vdW-DF3-opt1 run on Pd5ZnAs [P4/mmm] finished: atomic volume = 15.3 Å^3/atom
PBEsol run on KPtO6I [P312], -0.75% biaxial strain in the (11-20) plane (remark: without LO-TO splitting) finished: highest optical phonon frequency at Γ = 650 cm^-1
HSE06 run on ScRhGa5 [P4/mmm] finished: K_0 = 104 GPa
MN15 run on Ba3STe2 [I4/mmm] finished: theoretical energy gap = 3.28 eV
PET-OMAD-S (machine-learned potential) run on PtCu2Al4 [No. 65] finished: K_0 = 123 GPa
r2SCAN run on TiNb2Si2 [No. 127] finished: ρ_ab (phonon-limited, 300 K) = 34.06 μΩ cm, phonon-limited resistivity along the c axis at 300 K = 20.56 μΩ cm, electron-phonon coupling strength λ = 0.156, mean free path of electrons at 300 K = 12.47 nm
HSE06 run on TiCoSi [No. 186] finished: lowest zone-center optical phonon frequency (negative if imaginary) = 76.16 cm^-1
HSE06+D3(BJ) run on berndtite (SnS2) [No. 164], uniaxial [1-100] strain of -3% finished: theoretical lowest direct bandgap = 2.753 eV [experiment: unstrained SnS2 (CdI2 type (C6), P-3m1): smallest direct gap = 2.88 eV (direct transition, optical absorption)]
BLYP run on Nb2MoZn [No. 123] finished: lowest zone-center optical phonon frequency (negative if imaginary) = 120.0 cm^-1
PBEsol run on Cs2Rb2TlBr5 [No. 5] finished: Voigt–Reuss–Hill shear modulus = 6.08 GPa, Hill Young's modulus E_H = 15.84 GPa, largest normal-mode wavenumber at the simulation cell's Brillouin-zone center = 95.55 cm^-1, excess enthalpy over a mechanical mixture of I4 Cs4TlBr5 and I4 Rb4TlBr5 = 4.372 meV/atom, polycrystalline Poisson's ratio ν (Hill average) = 0.302, longitudinal wave speed c_L in a polycrystal = 2.275 km s⁻¹
HSE06 run on Ag2CuZn [No. 99] finished: K_0 = 98 GPa
PBEsol run on Na2TeBr4I2 [No. 87] finished: lowest zone-center optical phonon frequency (negative if imaginary) = -32.70 cm^-1
r2SCAN run on SnGeO4 [P21212] finished: lattice parameter along the a axis = 4.504 angstrom, unit-cell parameter b = 5.029 angstrom, lattice parameter c = 5.543 angstrom, density = 6.754 g/cm^3, ⟨d_NN⟩ = 1.915 angstrom
PET-MAD-S 1.6 (machine-learned potential) run on Cd3HgZn2Te6 [No. 8], biaxially strained by +3% in the (100) plane finished: lowest zone-center optical phonon frequency (negative if imaginary) = 28.96 cm^-1
r²SCAN+rVV10 run on VPb2I6 [No. 12], at the lattice parameters of VSn2I6 finished: largest atomic spin magnetic moment = 2.803 μ_B
PBEsol run on Pb4HgS5 [No. 166] finished: direction-averaged hole mass m_h (harmonic mean) = 0.334 m_e